Calculated properties

According to DFT (r2SCAN), a Ga atom (bonded to 4 O; to 5 O without the defect; 2.96 Å from the defect) at an O vacancy holding one H (charge -1; as H on metal; the missing O was bonded to 2 In and 1 Ga; nearest metals Zn at 1.5 Å, In at 1.9 Å, Zn at 2.1 Å, Zn at 2.6 Å and Ga at 3.0 Å) in a-InGaZnO4 cooled at a rate of 270 × 10¹² K/s (remark: such values missed their lab check; a learned potential made the glass; metals trap two of the electrons, and in HSE06 such forms are almost never as stable as charge +1; includes a lasting rearrangement of the glass) has a ⁷¹Ga quadrupolar coupling constant C_Q of 13.9 MHz and an EFG asymmetry parameter η of 0.83.